DFT results

Formula	Symmetry	System	Functional	Remark	Result
CdSiAsP	P-4	2 + 2 superlattice	GGA-PBEsol	-	E<sub>form</sub> -0.14 eV atom⁻¹
CuPdPtCo<sub>2</sub>Si	P-4m2, no. 115	2 + 2 superlattice	GGA-PBEsol	-	cell volume per atom 13.9 A^3/atom
Ba<sub>2</sub>CPNBr<sub>2</sub>	Cm, no. 8	-	PET-OMat-S (machine-learned potential)	-	cell volume per atom 31.6 A^3/atom
Fe<sub>2</sub>W<sub>2</sub>ScLa	Pmna, no. 53	2 + 2 superlattice	r²SCAN	doubtful: it relaxed to a cell whose proportions differ from the given one's by over 8%	cell volume per atom 18.2 A^3/atom